First-principles data

Compound  Symmetry  Theory  Bulk resistivity times mean free path along the axis where the product is largest [×10⁻¹⁶ Ω m²]
barium platinum silver silicide Ba2Pt3AgSi4  P-4m2, no. 115  r²SCAN  38.1